Simulation summary

rev-vdW-DF2 with HSE06 band edges run on rhombohedral lithium niobate in R3c, sulfur replacing oxygen, atoms exchanged with reservoirs of the pure elements (remark: not checked against measurements) finished: midgap formation energy = 4.04 eV, ground-state defect charge for EF − EV = Eg/2 = 2 e
r2SCAN+rVV10 run on clean molybdenum (110) surface, reaction [C6H5N]H* + ZnEt2 → [C6H5N]ZnEt* + C2H6 (ZnEt2 = diethylzinc) at a full inhibitor layer of aniline (bound by aniline → C6H6N* + ½ H2; 2.6 per nm²), cell footprint 1.54 nm² finished: Bader charge of the reacting N atom at the transition state = -1.31 e, Bader charge of the reacting H atom at the transition state = 0.33 e, Bader charge of the reacting Zn atom at the transition state = 0.93 e, Bader charge of the reacting C atom at the transition state = -0.35 e
HSE06 ΔSCF on r2SCAN geometries run on beta-gallium oxide in C2/m, beryllium replacing gallium, charge -1, on the Ga site with 4 O at 1.84 to 1.87 Å, atom: Ga with 4 O at 1.83 to 1.87 Å, 2.9 Å from the defect (remark: such values missed their lab check, which had only other elements) finished: Ga 2p binding energy shift with respect to the corresponding site in the pristine bulk = -0.42 eV, Ga 2p binding energy minus its site-averaged value in the defect-free lattice = -0.38 eV
r2SCAN+rVV10 on rescaled rev-vdW-DF2 geometries run on gallium replacing one ruthenium atom in the topmost atomic plane of the aluminum/ruthenium-terminated (110) surface of RuAl (remark: the same calculation in rev-vdW-DF2 missed its lab check on pure metals; the slab may have a lower magnetic state) finished: E_form(Ga_Ru) with respect to GaH3(g) − 3/2 H2(g) and solid Ru = -2.57 eV, E_segr from a like site at 4.2 Å depth to this site (negative if exothermic) = -1.47 eV
r2SCAN-D4//ωB97X-D3(BJ) run on gas-phase dissociative ionization e⁻ + Ru(EtCp)(dmpd) → Ru(dmpd)⁺ + EtCp + 2 e⁻, dmpd: 2,4-dimethylpentadienyl (remark: not checked against measurements) finished: thermodynamic threshold (T = 0 K) = 10.74 eV
PBEsol on rescaled r2SCAN geometries run on cubic nickel monoaluminide (NiAl) in Pm-3m, freestanding nanowire (growth direction [110], diameter 0.61 nm), wire stoichiometry Al5Ni5, 10 atoms in the 1D unit cell, temperature 300 K, axial current flow (remark: not checked against measurements; functionals differ widely on its moments; its moments gain little, and may vanish with more k-points) finished: ballistic conductance at E − EF = -0.2 eV = 3.64 G₀, ballistic conductance at E − EF = -0.1 eV = 3.69 G₀, ballistic conductance at E − EF = +0.1 eV = 4.73 G₀, ballistic conductance at E − EF = +0.2 eV = 4.09 G₀
CCSD(T)//PBE0-D3(BJ) run on gas-phase reaction InH2Cl → InHCl + H (remark: not checked against measurements) finished: bond dissociation enthalpy at 298 K = 290.8 kJ mol⁻¹
DD-PBE0 on r2SCAN geometries run on amorphous Al2O3 with one added Y atom, charge q = +3, average of all cells (remark: not checked against measurements; a learned potential made the glass; a lower path may be missing) finished: diffusion barrier for 10 Å of travel starting at the global-minimum site = 4.94 eV